Crystal  Space group  Case  Theory  E$_{surf}$ [J m⁻²]
Ti2GeSi3  C2  (100) surface, 6.4 Å film  DFT-PBE  1.72